compound	space group	functional	result
Cs2AgCuBr6	Fm-3m	r²SCAN+rVV10	magnetization M 0.00 μB per atom
LaReN3	R-3c	r2SCAN meta-GGA	ρ 9.96 g/cc; energy above the convex hull of competing phases -92 meV per atom; atomization energy per atom 6.11 eV atom⁻¹; D(EF) 0.21 per eV per atom